First-principles data

Calculations on Al0.67Sc0.33N in the NaCl (B1) structure containing 2.08% zinc and 2.08% titanium on the metal sites (0 GPa, Al30Sc16TiZnN48 quasirandom supercell, single configuration) with r²SCAN+rVV10 (remark: this method missed its lab check) yield an energy relative to the wurtzite phase of 99.9 meV per formula unit.